Calculated properties

According to PET-OMat-S (machine-learned potential), tetragonal Al3Ga2Zr [No. 115] has a volume of 18.3 Å³/atom. According to DFT-r2SCAN, cubic CuNi4Y [No. 216] has a volume of 13.1 Å³/atom. According to PET-OMAD-S (machine-learned potential), orthorhombic In3Sn [No. 59] (remark: doubtful: it relaxed to a cell whose proportions differ from the given one's by over 8%) has a bulk modulus of 43 GPa. According to r²SCAN+D4, rhombohedral ordered Mg0.5Zn0.5O [No. 160] (at 4 GPa) has a lowest optical phonon at the zone centre (negative if imaginary) of 115.7 cm⁻¹, a mean electronic relative permittivity of 3.443, a long-wavelength refractive index (mean over directions) of 1.855 and a birefringence (extraordinary less ordinary index) of -0.029. According to DFT-r2SCAN, LaAuGa3 [I4mm] has a resistivity times mean free path, ρλ (along c) of 23.89 10⁻¹⁶ Ω m². At the r²SCAN+SOC level, orthorhombic Al2EuNiZn [No. 42] shows a calculated band gap of 0.00 eV. At the BEEF-vdW level, trigonal AgF6PbRb [No. 149] shows a volume of 21.9 Å³/atom. At the DFT-r2SCAN level, monoclinic Br3Cl3Cs2Te [No. 8] shows a formation energy of -1.45 eV/atom. At the GFN1-xTB (tight binding) level, AlB4N5 [I-4m2] (-2.25% biaxial strain in the (001) plane) shows a calculated smallest direct gap of 1.937 eV. According to DFT-PBEsol, tetragonal Al3Sc2 [No. 83] has an elastic constant C33 of 110.0 GPa, an elastic constant C44 of 80.23 GPa, a Poisson's ratio (Hill average) of 0.224, a longitudinal speed of sound in a polycrystal of 7.108 km/s, a transverse speed of sound in a polycrystal of 4.240 km/s and an elastic Debye temperature of 530.2 K. At the MACE-MPA-0+D3(BJ) (machine-learned potential) level, monoclinic GaCl (gallium monochloride) [No. 12] ([100]–[010] shear strain: +2.4%) (remark: doubtful: it relaxed to a cell whose proportions differ from the given one's by over 8%; without LO-TO splitting) shows a highest zone-center phonon frequency of 327 cm-1. According to DFT-PBEsol, trigonal AsNaSn [No. 156] has an elastic Debye temperature of 211.1 K. At the DFT-PBEsol level, tetragonal Lu2NbO8P [No. 111] shows a mean electronic relative permittivity of 4.515, a long-wavelength refractive index (mean over directions) of 2.125 and a birefringence (extraordinary less ordinary index) of 0.098. According to LAK, orthorhombic MoTa [No. 65] has a density of states within about 0.2 eV of the Fermi level of 0.776 states/eV per atom and a mean Fermi velocity of 6.126 10⁵ m/s. At the optB88-vdW level, orthorhombic Al2AsGa2N3 [No. 25] shows a formation energy of -0.82 eV/atom. At the DFT-r2SCAN level, monoclinic LaLuNb2O8 [No. 8] (-2% isotropic strain within the (001) plane) shows a lattice constant a of 14.63 Å, a lattice constant b of 3.813 Å, a lattice constant c of 5.623 Å, a density of 6.649 g/cm³, a mean distance to the nearest neighbour of 1.985 Å and a shortest distance from O to its first shell of neighbours of 1.821 Å.